Calculations on H⁺ release from aqueous [Mn(HO2)(H2O)5]⁺ to form dissolved [Mn(HO2)(OH)(H2O)4] (ligand, in any protonation state: peroxide) with ωB97M-V/C-PCM//B3LYP-D4 with no outer waters and a literature proton hydration energy (remark: the same calculation in ωB97M-V/SMD missed its lab check) yield a pKa at 25 °C of 11.7.

With ωB97M-V/SMD//B3LYP-D4 with no outer waters and a literature proton hydration energy, we obtain for the aqueous deprotonation reaction [Bi(OH)2(H2O)4]⁺ → [Bi(OH)3] + H⁺ + 3 H2O (remark: this method missed its lab check; the method's mean absolute error on like measurements is 4.1 log units) a pKa at 25 °C of -2.0 and a standard Gibbs energy of reaction at 25 °C of -11.2 kJ/mol.

Calculations on the aqueous equilibrium [Rh(H2O)6]³⁺ ⇌ [Rh(OH)(H2O)5]²⁺ + H⁺ with PBE0-D3(BJ)/SMD//B3LYP-D4 with no outer waters and a literature proton hydration energy (remark: the same calculation in ωB97M-V/SMD missed its lab check; the method's mean absolute error on like measurements is 4.1 log units) yield a pKa at 25 °C of -3.1.

With DLPNO-CCSD(T)/CBS//B3LYP-D4 plus ωB97M-V/SMD solvation with no outer waters and a literature proton hydration energy, we obtain for the aqueous-phase deprotonation step [VOF(OH)2] → [VO2F(OH)]⁻ + H⁺ (remark: the same calculation in ωB97M-V/SMD missed its lab check; the method's mean absolute error on like measurements is 4.4 log units; a large T1 diagnostic) a pKa at 25 °C of -2.5.

With ωB97M-V/SMD//B3LYP-D4 with no outer waters and a literature proton hydration energy, we obtain for the acid–base equilibrium [Pd(NH3)3(H2O)]²⁺ ⇌ H⁺ + [Pd(NH3)3(OH)]⁺ in aqueous medium (remark: this method missed its lab check; the method's mean absolute error on like measurements is 4.1 log units) a pKa at 25 °C of 4.7 and a standard Gibbs energy of reaction at 25 °C of 26.6 kJ/mol.

Calculations on the ionization equilibrium C6H15NO3 ⇌ H⁺ + C6H14NO3⁻ (aqueous) (ligand, in any protonation state: triethanolamine) with DLPNO-CCSD(T)/CBS//B3LYP-D4 plus ωB97M-V/SMD solvation with no outer waters and a literature proton hydration energy (remark: the same calculation in ωB97M-V/SMD missed its lab check; the method's mean absolute error on like measurements is 3.2 log units) yield a pKa at 25 °C of 22.0.

Calculations on the aqueous equilibrium [Mn(H2PO4)(H2O)5]⁺ ⇌ [Mn(HPO4)(H2O)5] + H⁺ (ligand, in any protonation state: phosphate) with PBE0-D3(BJ)/SMD//B3LYP-D4 with no outer waters and a literature proton hydration energy (remark: the same calculation in ωB97M-V/SMD missed its lab check; the method's mean absolute error on like measurements is 4.1 log units) yield a pKa at 25 °C of 6.9.

With ωB97M-V/SMD//B3LYP-D4 with 12 explicit outer waters, we obtain for the reaction [Hf(OH)5(H2O)]⁻(aq) ⇌ [Hf(OH)6]²⁻(aq) + H⁺(aq) (remark: this method missed its lab check; the method's mean absolute error on like measurements is 1.6 log units; a structure keeps a stray imaginary mode) a pKa at 25 °C of 9.3 and a standard Gibbs energy of reaction at 25 °C of 52.8 kJ/mol.

With ωB97M-V/SMD//B3LYP-D4 with 12 explicit outer waters, we obtain for the aqueous deprotonation reaction [BiCl2(H2O)6]⁺ → [BiCl2(OH)(H2O)2] + H⁺ + 3 H2O (remark: this method missed its lab check; the method's mean absolute error on like measurements is 1.6 log units) a pKa at 25 °C of 0.9 and a standard Gibbs energy of reaction at 25 °C of 5.2 kJ/mol.

With LC-ωPBE-D3(BJ)/SMD//B3LYP-D4 with no outer waters and a literature proton hydration energy, we obtain for the dissociation of aqueous [Al(OH)3(H2O)2] into [Al(OH)4]⁻, H⁺ and H2O (remark: the same calculation in ωB97M-V/SMD missed its lab check; the method's mean absolute error on like measurements is 4.1 log units) a pKa at 25 °C of 2.7.

Calculations on H⁺ release from aqueous [Pb(NO3)(H2O)4]⁺ to form dissolved [Pb(NO3)(OH)(H2O)3] (ligand, in any protonation state: nitrate) with ωB97M-V/SMD//B3LYP-D4 with 12 explicit outer waters (remark: this method missed its lab check; the method's mean absolute error on like measurements is 1.6 log units) yield a pKa at 25 °C of 5.7 and a standard Gibbs energy of reaction at 25 °C of 32.4 kJ/mol.

With ωB97M-V/SMD//B3LYP-D4 with 12 explicit outer waters plus a DLPNO-CCSD(T) correction found without them, we obtain for the aqueous equilibrium [Ta(O2)(OH)3(H2O)2] ⇌ [Ta(O2)(OH)4(H2O)]⁻ + H⁺ (ligand, in any protonation state: peroxide) (remark: the same calculation in ωB97M-V/SMD missed its lab check; the method's mean absolute error on like measurements is 1.9 log units) a pKa at 25 °C of 5.1.

Calculations on H⁺ release from aqueous [Co(C2H4NO2)(H2O)4]⁺ to form dissolved [Co(C2H4NO2)(OH)(H2O)3] (ligand, in any protonation state: glycinate) with r2SCAN-D4/SMD//B3LYP-D4 with 12 explicit outer waters (remark: the same calculation in ωB97M-V/SMD missed its lab check; the method's mean absolute error on like measurements is 2.6 log units) yield a pKa at 25 °C of 6.3.

Calculations on the deprotonation of aqueous [Cu(H2O)6]³⁺ to give [Cu(OH)(H2O)5]²⁺ and H⁺ with PBE0-D3(BJ)/SMD//B3LYP-D4 with no outer waters and a literature proton hydration energy (remark: the same calculation in ωB97M-V/SMD missed its lab check; the method's mean absolute error on like measurements is 4.1 log units; a ligand is largely a radical, so the oxidation state is only formal) yield a pKa at 25 °C of -11.3.

Calculations on the aqueous-phase deprotonation step [HfCl3(OH)(H2O)2] → [HfCl3(OH)2(H2O)]⁻ + H⁺ with LC-ωPBE-D3(BJ)/SMD//B3LYP-D4 with no outer waters and a literature proton hydration energy (remark: the same calculation in ωB97M-V/SMD missed its lab check; the method's mean absolute error on like measurements is 4.1 log units) yield a pKa at 25 °C of 2.2.

Calculations on the aqueous equilibrium [Cu(C2H8N2)(H2O)]⁺ ⇌ [Cu(C2H8N2)(OH)] + H⁺ (ligand, in any protonation state: ethylenediamine) with r2SCAN-D4/SMD//B3LYP-D4 with no outer waters and a literature proton hydration energy (remark: the same calculation in ωB97M-V/SMD missed its lab check; the method's mean absolute error on like measurements is 4.0 log units) yield a pKa at 25 °C of 10.1.

Calculations on the deprotonation of aqueous [Ga(C2H3N3)(H2O)5]³⁺ to give [Ga(C2H3N3)(OH)(H2O)4]²⁺ and H⁺ (ligand, in any protonation state: 1,2,4-triazole) with PBE0-D3(BJ)/SMD//B3LYP-D4 with 12 explicit outer waters (remark: the same calculation in ωB97M-V/SMD missed its lab check; the method's mean absolute error on like measurements is 2.2 log units) yield a pKa at 25 °C of 3.8.

With PBE0-D3(BJ)/SMD//B3LYP-D4 with 12 explicit outer waters, we obtain for the aqueous-phase deprotonation step [ZnCl2(H2O)2] → [ZnCl2(OH)(H2O)]⁻ + H⁺ (remark: the same calculation in ωB97M-V/SMD missed its lab check; the method's mean absolute error on like measurements is 2.2 log units) a pKa at 25 °C of 7.9.

Calculations on the reaction [MoO3(C2H3O2)]⁻ + H2O ⇌ [MoO3(C2H3O2)(OH)]²⁻ + H⁺ in aqueous solution (ligand, in any protonation state: acetate) with ωB97M-V/C-PCM//B3LYP-D4 with no outer waters and a literature proton hydration energy (remark: the same calculation in ωB97M-V/SMD missed its lab check) yield a pKa at 25 °C of 12.4.

Calculations on H⁺ release from aqueous [Ni(NO3)(H2O)5]⁺ to form dissolved [Ni(NO3)(OH)(H2O)4] (ligand, in any protonation state: nitrate) with PBE0-D3(BJ)/SMD//B3LYP-D4 with 12 explicit outer waters (remark: the same calculation in ωB97M-V/SMD missed its lab check; the method's mean absolute error on like measurements is 2.2 log units) yield a pKa at 25 °C of 7.5.

Calculations on the acid–base equilibrium [Fe(NO3)(H2O)5]²⁺ ⇌ H⁺ + [Fe(NO3)(OH)(H2O)4]⁺ in aqueous medium (ligand, in any protonation state: nitrate) with PBE0-D3(BJ)/SMD//B3LYP-D4 with 12 explicit outer waters (remark: the same calculation in ωB97M-V/SMD missed its lab check; the method's mean absolute error on like measurements is 2.2 log units) yield a pKa at 25 °C of 0.1.

Calculations on the aqueous equilibrium [Bi(H2O)8]³⁺ ⇌ [Bi(OH)(H2O)5]²⁺ + 2 H2O + H⁺ with DLPNO-CCSD(T)/CBS//B3LYP-D4 plus ωB97M-V/SMD solvation with no outer waters and a literature proton hydration energy (remark: the same calculation in ωB97M-V/SMD missed its lab check; the method's mean absolute error on like measurements is 4.4 log units) yield a pKa at 25 °C of -4.4.

Calculations on the aqueous-phase deprotonation step [TiCl3(OH)(H2O)2] → [TiOCl3(H2O)2]⁻ + H⁺ with r2SCAN-D4/SMD//B3LYP-D4 with no outer waters and a literature proton hydration energy (remark: the same calculation in ωB97M-V/SMD missed its lab check; the method's mean absolute error on like measurements is 4.0 log units) yield a pKa at 25 °C of -0.5.

Calculations on the formation of neutral [Co(C3H2O4)(H2O)4] plus H2O and H⁺ from the [Co(C3H3O4)(H2O)5]⁺ cation in water (ligand, in any protonation state: malonate) with ωB97M-V/SMD//B3LYP-D4 with no outer waters and a literature proton hydration energy (remark: this method missed its lab check; the method's mean absolute error on like measurements is 4.1 log units) yield a pKa at 25 °C of 0.9 and a standard Gibbs energy of reaction at 25 °C of 4.9 kJ/mol.